First-principles data

Al₂In₃N₄Sb [R3m], under 4.5 GPa by HLE17 => mean density of states in a window of roughly ±0.2 eV centred on E_F 0.101 states/eV per atom
LaYSbBi [R3m], +2% uniaxial strain parallel to [112̄0] by HISS+SOC => mean density of states in a window of roughly ±0.2 eV centred on E_F 0.105 states/eV per atom
Mo₂Ti₂C₃ [R3̄m] by DFT-r2SCAN => mean density of states in a window of roughly ±0.2 eV centred on E_F 0.524 states/eV per atom
GaCu₂Ni₃ [Cmmm] by MS2 => mean density of states in a window of roughly ±0.2 eV centred on E_F 0.571 states/eV per atom
PtGe [P-6m2] by DFT-r2SCAN => mean density of states in a window of roughly ±0.2 eV centred on E_F 0.178 states/eV per atom, average Fermi velocity 5.226 10⁵ m/s
Cu₅Co [P2/m] by DFT-r2SCAN => mean density of states in a window of roughly ±0.2 eV centred on E_F 0.468 states/eV per atom, spin polarization near E_F -37.42 %, largest single-site spin moment (m_max) 1.919 μ_B
In₃Pd₂Ni [P3m1] by DFT-PBEsol => mean density of states in a window of roughly ±0.2 eV centred on E_F 0.516 states/eV per atom
Ti3Nb3C4 [P3m1], on the lattice of Ti3Cr3C4 by mBEEF => mean density of states in a window of roughly ±0.2 eV centred on E_F 0.396 states/eV per atom
Mo₂TiSi₃Ge₃ [C2], +1.2% uniaxial strain parallel to [010] by DFT-r2SCAN => mean density of states in a window of roughly ±0.2 eV centred on E_F 0.341 states/eV per atom, elastic strain energy 1.892 meV per atom, uniaxial stress (tension positive) 3.482 GPa
Al₅Pt₃ [Cmmm] by OFR2 => mean density of states in a window of roughly ±0.2 eV centred on E_F 0.256 states/eV per atom
SnTaHfS₆ [P3m1] by DFT (LDA) => mean density of states in a window of roughly ±0.2 eV centred on E_F 0.256 states/eV per atom
ordered ZrRhGa₀.₅Al₀.₅ [P6̄m2] by LAK => mean density of states in a window of roughly ±0.2 eV centred on E_F 0.588 states/eV per atom
V2Fe [I4/mmm], on the lattice of V2Ru by DFT (LDA) => mean density of states in a window of roughly ±0.2 eV centred on E_F 1.111 states/eV per atom, average Fermi velocity 2.678 10⁵ m/s, spin polarization near E_F 24.25 %, largest single-site spin moment (m_max) 0.397 μ_B
LuGeTeO₆ [P312], lattice fixed to that of LaGeTeO₆ by DFT-r2SCAN (remark: doubtful: the average over energy may be far from the value at the Fermi level itself, and can even change the other way) => mean density of states in a window of roughly ±0.2 eV centred on E_F 0.505 states/eV per atom
SiMnSe₄ [C2/m] by rVV10 => mean density of states in a window of roughly ±0.2 eV centred on E_F 0.241 states/eV per atom, spin polarization near E_F -9.52 %, largest single-site spin moment (m_max) 2.846 μ_B
FeZn2InN [P4/mmm] by DFT-PBEsol (remark: not the ground state) => mean density of states in a window of roughly ±0.2 eV centred on E_F 0.520 states/eV per atom, spin polarization near E_F 15.22 %, largest single-site spin moment (m_max) 0.578 μ_B
Ga3P2As [Immm], on the lattice of In3P2As by rSCAN => mean density of states in a window of roughly ±0.2 eV centred on E_F 0.618 states/eV per atom
AlVTi [I4mm] by PBEsol+SOC => mean density of states in a window of roughly ±0.2 eV centred on E_F 1.226 states/eV per atom, largest single-site spin moment (m_max) 0.427 μ_B, largest magnitude of the atomic orbital moment μ_L 0.007 μ_B
NiPtCo₂Fe₆ [P4mm] by DFT-HSE06 => mean density of states in a window of roughly ±0.2 eV centred on E_F 0.268 states/eV per atom, spin polarization near E_F -22.53 %, largest single-site spin moment (m_max) 3.502 μ_B
Co₃Ru₆Mo [P3m1], biaxially strained by +3% in the (101̄0) plane by r2SCAN+rVV10 (remark: doubtful: the cells may differ in a second way, such as a distortion that only some of them made, so their differences needn't come from the stated change) => mean density of states in a window of roughly ±0.2 eV centred on E_F 0.877 states/eV per atom, spin polarization near E_F -20.27 %, largest single-site spin moment (m_max) 2.085 μ_B
AgSe [I4/m], +2.4% uniaxial strain along [001] by TASK => mean density of states in a window of roughly ±0.2 eV centred on E_F 0.328 states/eV per atom
NbMo₂Te₆ [C2/m] by optB88-vdW => mean density of states in a window of roughly ±0.2 eV centred on E_F 0.284 states/eV per atom
CuGePSe [R3m], biaxially strained by -0.75% in the (101̄0) plane by DFT-r2SCAN => mean density of states in a window of roughly ±0.2 eV centred on E_F 0.131 states/eV per atom, elastic strain energy 1.027 meV per atom, mean in-plane stress σ_∥ (positive = tensile) -0.967 GPa
PbSiP₂ [P3m1], biaxially strained by -3% in the (0001) plane by optB88-vdW => mean density of states in a window of roughly ±0.2 eV centred on E_F 0.094 states/eV per atom, elastic strain energy 19.75 meV per atom, mean in-plane stress σ_∥ (positive = tensile) -4.008 GPa